a mean-field microkinetic model on optB88-vdW//rev-vdW-DF2 (worse than guessing on published processes) run on thermal atomic layer deposition of Pt on Pt(111) from Pt(CH3)2(CO)2 and NH3, with Pt(CH3)2(CO)2 dosed first, doses: 10 Pa for 2 s then 100 Pa for 10 s, with 5 s purges (remark: this model missed its lab check; the model has no sink for the precursor's carbon, so any that stays limits growth; saturation is unsure, as dense layers rebuild the surface; self-limited growth) finished: net Pt loading per cycle at T = 300 °C = 6.3 atoms/nm², net Pt loading per cycle at T = 400 °C = 6.9 atoms/nm²